Calculated properties

At the DFT (r2SCAN) level, SnReF8 (Cmmm) shows a net spin moment of 0.0 Bohr magnetons per atom.